[r2SCAN] Ga2Fe [Fddd, No. 70]: average volume per atom = 14 Å^3/atom